Crystal	Symmetry	Functional	Result
VBeSi₂O₆	C2/c	r²SCAN+U	Si–O nearest-neighbor distance 1.61 Å; Be–O nearest-neighbor distance 1.63 Å; V–O nearest-neighbor distance 2.11 Å
SnZrNa₂S₄	P2/m	DFT-r2SCAN	Zr–S nearest-neighbor distance 2.56 Å; Sn–S nearest-neighbor distance 2.80 Å; Na–S nearest-neighbor distance 2.82 Å
AgNi5Te8	F-43m	DFT-r2SCAN	Ni–Te nearest-neighbor distance 2.52 Å; Ag–Te nearest-neighbor distance 2.65 Å
GaRh₅Ti₆	Immm	DFT-r2SCAN	Ti–Rh nearest-neighbor distance 2.67 Å; Ti–Ga nearest-neighbor distance 2.75 Å